DFT results

formula, symmetry, case, theory, remark, result
Pd (palladium), -, -, DFT-r2SCAN, -, highest magnetic moment on any atom 0.44 μB; volume magnetization μ_0M 0.32 T; Fermi-level spin polarization magnitude 79 %; E(lowest non-FM order) − E(FM) 12 meV per magnetic atom
Ti₄CuO₂(10-12) surface, No. 164, -, DFT-r2SCAN, -, surface formation energy 1.7 J/m^2
SrCd₂Cl₆, No. 60, -, DFT-r2SCAN, -, E_f -1.9 eV/atom
Sc₃CdN, No. 221, -, DFT-r2SCAN, -, shear modulus 88 GPa; Young's modulus E 209 GPa
Re₂N(0001) surface, No. 194, -, DFT-r2SCAN, -, vacuum work function 5.8 eV
La16Pd31SnB32C16, I-42m, -, DFT-r2SCAN, -, ρ 7.89 g/cm³; ΔE vs. competing phases 59 meV/atom; E_coh 5.90 eV/atom; density of states at the Fermi energy 0.36 per eV per atom
Ti3B3N, Cmcm, compare: mixture, LDA against the same mixture relaxed again, -, LDA decomposition energy (compound minus competing-phase mixture) 28 meV/atom
Zr4Zn2O, Fd-3m, -, DFT-r2SCAN, -, volume 17 Å3/atom
Ti2Cu, I4/mmm, -, DFT-r2SCAN, -, K_0 134 GPa
spinel ZnIn2O4, Fd-3m, start: HSE06, G0W0 from HSE06 (with r2SCAN's spin-orbit coupling added), -, "minimum direct G0W0 band gap with spin-orbit coupling (HSE06 starting point) 3.73 eV; excess of the smallest direct quasiparticle bandgap over the fundamental one in one-shot GW from HSE06, with spin–orbit interaction 0.03 eV"
La5Pd2Sb, I4/mcm, -, DFT-r2SCAN, the magnetic order is undecided, magnetic moment 0.1 μB/atom
Gd₂Tl₃Sn₃(112) surface, No. 47, -, DFT-r2SCAN, "on (112), next to Gd and Sn", activation barrier E_a for dissociative adsorption of H₂(g) calculated with the r2SCAN functional 0.77 eV; H₂ dissociation barrier relative to the adsorbed molecule at the r2SCAN level 0.98 eV; H₂ dissociation TS energy (r2SCAN) 0.77 eV
orthorhombic calcium titanate, -, Mgᵢ, "the study of a defect (r2SCAN, against HSE06's band edges)", -, "formation energy of the defect with the Fermi level at mid-gap, under growth conditions that favour it -0.31 eV; interstitial formation energy at mid-gap (elemental reference) -1.10 eV"
La3NiSi3, Imm2, -, DFT-r2SCAN, the magnetic order is undecided, highest magnetic moment on any atom 0.09 μB; volume magnetization μ_0M 0.04 T; Fermi-level spin polarization magnitude 21 %
KAlTe₂, No. 140, -, DFT-HSE06, -, calculated direct gap E_g^dir 2.57 eV; calculated energy gap including spin-orbit interaction 2.30 eV
CuZnAuSnS₄(211) surface, No. 82, -, r2SCAN+rVV10, -, surface formation energy 0.5 J/m^2